Simulation summary

1. 3C-SiC, Pd dopant on a C site, q = +2, defect density 1×10²⁰ cm⁻³, without phonon-carrier scattering: r2SCAN + T-matrix and Boltzmann transport (remark: this method missed its lab check on dopants that give free carriers; the defect's scattering is probably a little low) mean phonon scattering rate at 2 THz due solely to defect-induced IFC changes 0.21 ns⁻¹, mean phonon scattering rate at 3 THz due solely to defect-induced IFC changes 1.6 ns⁻¹, mean phonon scattering rate at 4 THz due solely to defect-induced IFC changes 27 ns⁻¹, mean phonon scattering rate at 6 THz due solely to defect-induced IFC changes 43 ns⁻¹, mean phonon scattering rate at 8 THz due solely to defect-induced IFC changes 90 ns⁻¹, mean phonon scattering rate at 12 THz due solely to defect-induced IFC changes 98 ns⁻¹